DFT results

InAl2Ga2BP6 [Cm] by GFN1-xTB (tight binding) → cell volume per atom 20.8 A^3/atom
ZrP [R3m], S substituting for P (site 2 of 2), 1 in 14 by r2SCAN+SOC → density of states within about 0.4 eV of the Fermi energy 0.308 states/eV per atom
monoclinic CrZn$_{4}$Ir$_{4}$ [Cm, monoclinic] by SevenNet-0 (machine-learned potential) → K$_{0}$ 156 GPa
tetragonal Ti$_{2}$WAl [P4/mmm, tetragonal], (110) face, 9.1 Å slab by r2SCAN+rVV10 → work function 4.73 eV
tetragonal SrSiSO$_{2}$ [P4/mmm, tetragonal] by PBEsol → calculated bandgap energy 0.00 eV
tetragonal WRh$_{2}$Cu [I4/mmm, tetragonal], (100) face, 3.9 Å slab by PBEsol → E$_{surf}$ 2.76 J/m^2
rhombohedral Zr$_{2}$WVC$_{4}$ [R3m, rhombohedral] by r2SCAN → length of lattice vector a 3.190 angstrom, unit cell dimension c 30.68 angstrom, volumetric mass density 8.575 g/cm³, average distance from each atom to its closest neighbor 2.216 angstrom, shortest interatomic distance 2.138 angstrom
Sc3NiIn2 [P4/mmm] by mBEEF → density of states within about 0.4 eV of the Fermi energy 0.565 states/eV per atom, spin polarization P close to the Fermi level 10.70 %, largest atomic spin magnetic moment 0.404 Bohr magnetons
orthorhombic Na$_{4}$AuCoO$_{5}$ [Cmcm, orthorhombic], neutral gold-site vacancy, calculated in a cell of 44 atoms by r2SCAN → largest atomic spin magnetic moment 2.793 Bohr magnetons
tetragonal Hf$_{2}$MnFeIr$_{2}$Al$_{2}$ [P$\bar{4}$m2, tetragonal], manganese-site zinc, site fraction 1/4 by PBEsol → density of states within about 0.4 eV of the Fermi energy 0.629 states/eV per atom, spin polarization P close to the Fermi level -20.76 %, cell spin magnetic moment 1.184 Bohr magnetons, largest atomic spin magnetic moment 0.581 Bohr magnetons
LiHfZrN3 [C2/m] by PET-OMat-S (machine-learned potential) → E$_{form}$ -1.56 eV per atom
V2Au3 [P4/nmm] by HSE06 → calculated bandgap energy 0.00 eV